Calculated properties

IrPt (R-3m, No. 166) by DFT (LDA) => cell volume per atom 14.4 Å^3/atom
Ga2TeSe (P3m1) by PET-OMat-S+D3(BJ) (machine-learned potential) => formation energy from the elements -0.41 eV atom⁻¹
CaAgGaSb2(11-20) surface (P3m1, No. 156), film 6.8 angstroms in thickness by DFT-PBEsol => VBM depth below vacuum 4.08 eV
Li3Co2VO6 (C2/m), neutral O vacancy (next to 1 Co, 3 Li and 2 V), 24-atom cell by DFT-PBEsol => mean outward displacement of first-shell atoms from the defect site 0.045 angstrom, largest displacement of a host atom 0.136 angstrom
SmPtSi3(100) surface (I4mm, No. 107), film 4.3 angstroms in thickness by DFT-PBE => surface formation energy 1.04 J/m^2
SnGeSe4 (P2/m, No. 10), ultrathin sheet, layer count 2 by DFT (LDA) => electron affinity χ 5.73 eV
ScInN2 (C2/m), (010) surface, 6.5 Å film by DFT-PBE => surface formation energy 1.85 J/m^2
HfPt3S3Se5, ultrathin sheet by DFT-PBEsol (remark: doubtful) => VBM depth below vacuum 5.25 eV
InAlO3 (R32, No. 155), Zn_In, site fraction 1/8 by DFT-PBE => substitution energy E_sub 1.76 eV
SnGeS2 (Pmc21), sheet, 1 layer by rev-vdW-DF2 => formation energy from the elements -0.35 eV atom⁻¹
Cu3Pt (Pm-3m), (111) surface, 4.2 Å film by WC (remark: doubtful: it includes the strain energy of another functional's geometry) => surface formation energy 1.74 J/m^2
titanium trisulphide (P21/m, No. 11), ultrathin sheet, layer count 2 by PBE+D3(BJ) => electron affinity χ 5.11 eV
SnSi3Ge4 (P1, No. 1), neutral Li_i, 32-atom supercell, referenced to the pure elements by PET-OMAD-S (machine-learned potential) => formation energy -0.18 eV
LuAuGe(11-20) surface (P63mc, No. 186), film 4.3 angstroms in thickness by DFT (r2SCAN) => density of states within about 0.2 eV of the Fermi energy 0.354 states/eV per atom
MoSi2-type Hf2Cu (I4/mmm), (001) surface, 11.2 Å film by WC => density of states within about 0.2 eV of the Fermi energy 1.794 states/eV per atom
HgZnSeTe (R3m, No. 160) by Stillinger-Weber (force field) (remark: without LO-TO splitting) => highest optical phonon frequency at Γ 306 cm-1